PBEsol gives the Hf2Zr2C3N (11-20) surface [R-3m, rhombohedral] (d_slab = 8.2 Å) a mean density of states in a window of roughly ±0.2 eV centred on EF of 0.277 states/eV per atom.